DFT results

When TiIrO3 (#161) is calculated with revPBE, the E_form is -1.54 eV per atom.
When ordered PtAl1.5Ga0.5 (#224) is calculated with MACE-MPA-0 (machine-learned potential), the E_form is -0.82 eV per atom.